tetragonal BaPbO<sub>2</sub>S (P4/mmm), at the lattice parameters of BaSnO<sub>2</sub>S by DFT (PBE) (remark: doubtful) → density of states N(E) averaged over approximately E<sub>F</sub> ± 0.2 eV 0.191 states/eV per atom
hexagonal AlCu (P-6m2) by DFT (PBE) → density of states N(E) averaged over approximately E<sub>F</sub> ± 0.2 eV 0.238 states/eV per atom, avg. Fermi velocity v<sub>F</sub> 8.172 10⁵ m/s
rhombohedral FePdNi<sub>2</sub> (R3m), -3% [0001] uniaxial strain, lateral dimensions fixed by DFT (r2SCAN) → density of states N(E) averaged over approximately E<sub>F</sub> ± 0.2 eV 0.995 states/eV per atom, avg. Fermi velocity v<sub>F</sub> 3.137 10⁵ m/s, DOS spin polarization near E<sub>F</sub> -72.39 %, largest on-site spin moment 3.017 μB, E(ε) − E(0) 13.13 meV per atom, uniaxial stress σ (positive in tension) -11.39 GPa
B2 LuAu, -3% (111) biaxial strain, out-of-plane dimension fixed by DFT-LDA → density of states N(E) averaged over approximately E<sub>F</sub> ± 0.2 eV 0.489 states/eV per atom, avg. Fermi velocity v<sub>F</sub> 7.064 10⁵ m/s
orthorhombic CrW<sub>3</sub>C<sub>2</sub>N<sub>2</sub> (Fmm2) by DFT (PBE) → density of states N(E) averaged over approximately E<sub>F</sub> ± 0.2 eV 0.394 states/eV per atom
cubic ordered Sn<sub>0.5</sub>Ge<sub>0.5</sub> (F-43m), (110)-plane biaxial strain: -1.5% by LAK → density of states N(E) averaged over approximately E<sub>F</sub> ± 0.2 eV 0.009 states/eV per atom
hcp Co (P63/mmc) by DFT-LDA → density of states N(E) averaged over approximately E<sub>F</sub> ± 0.2 eV 0.817 states/eV per atom, DOS spin polarization near E<sub>F</sub> -63.61 %, arithmetic mean of the Voigt and Reuss shear moduli 127.3 GPa, E<sub>VRH</sub> 329.2 GPa, elastic stiffness constant C<sub>11</sub> 444.6 GPa, elastic stiffness constant C<sub>12</sub> 208.7 GPa [measured: shear modulus = 77.5 GPa (0 K), Young's modulus = 209 GPa (298 K), C11 = 307 GPa (hexagonal, single crystal, 298 K, adiabatic), C12 = 165 GPa (hcp, single crystal, 298 K, adiabatic)]
face-centered cubic thallium by WC → density of states N(E) averaged over approximately E<sub>F</sub> ± 0.2 eV 0.568 states/eV per atom, Drude plasma energy ħω_p averaged over directions 9.184 eV, ρ × λ (directional average) 7.880 10⁻¹⁶ Ω m²
rhombohedral Cu<sub>2</sub>BiCl (R3m) by DFT (PBE) → density of states N(E) averaged over approximately E<sub>F</sub> ± 0.2 eV 0.222 states/eV per atom
C15 ZrMo<sub>2</sub>, (001)-plane biaxial strain: -0.8% by DFT-LDA → density of states N(E) averaged over approximately E<sub>F</sub> ± 0.2 eV 0.532 states/eV per atom, E(ε) − E(0) 1.667 meV per atom, mean in-plane normal stress in the tension-positive convention -1.920 GPa
monoclinic Pt<sub>3</sub>NiGe<sub>2</sub>Si<sub>2</sub> (Pm), +3% [010]/[100] shear strain by DFT (PBE) → density of states N(E) averaged over approximately E<sub>F</sub> ± 0.2 eV 0.302 states/eV per atom, E(ε) − E(0) 3.058 meV per atom, shear stress σ<sub>s</sub> 2.103 GPa
monoclinic CrPtS<sub>4</sub> (P2/m), +3% (100) biaxial strain, out-of-plane dimension fixed by vdW-DF-cx → density of states N(E) averaged over approximately E<sub>F</sub> ± 0.2 eV 0.445 states/eV per atom, DOS spin polarization near E<sub>F</sub> 36.35 %, largest on-site spin moment 2.807 μB
CeNi2SiGe (I4mm), +2.25% shear strain between [001] and [110] by DFT (PBE) (remark: doubtful) → density of states N(E) averaged over approximately E<sub>F</sub> ± 0.2 eV 1.355 states/eV per atom
trigonal WNbS<sub>2</sub>Se<sub>2</sub> (P3m1) by GFN1-xTB (tight binding) (remark: doubtful: it relaxed to a cell whose proportions differ from the given one's by over 8%) → density of states N(E) averaged over approximately E<sub>F</sub> ± 0.2 eV 0.767 states/eV per atom, arithmetic mean of the Voigt and Reuss shear moduli 21.88 GPa, E<sub>VRH</sub> 58.09 GPa, elastic stiffness constant C<sub>11</sub> 138.5 GPa, elastic stiffness constant C<sub>12</sub> 34.14 GPa, elastic stiffness constant C<sub>13</sub> 14.83 GPa
ordered Zr<sub>0.5</sub>Ti<sub>0.5</sub>Se<sub>2</sub>, freestanding sheet, ε<sub>biax</sub> = -1% in plane by GFN1-xTB (tight binding) → density of states N(E) averaged over approximately E<sub>F</sub> ± 0.2 eV 0.596 states/eV per atom, E(ε) − E(0) 1.036 meV per atom, average in-plane stress (tensile positive) -0.423 N/m
Ta2Nb3As5 (C2/m), at 12 GPa by DFT (PBEsol) (remark: doubtful: the cells may differ in a second way, such as a distortion that only some of them made, so their differences needn't come from the stated change) → density of states N(E) averaged over approximately E<sub>F</sub> ± 0.2 eV 0.424 states/eV per atom